Simulation summary

1. SrW2O6 (space group C2/m, #12): r²SCAN V/N 14 Å³ per atom
2. Mg2CoH5 (magnesium cobalt hydride) (space group P4/nmm, #129): r²SCAN V/N 8 Å³ per atom